1. V3W5 (space group Im-3m), on the lattice of Nb3W5: PBEsol density of states within about 0.2 eV of the Fermi level 0.673 states/eV per atom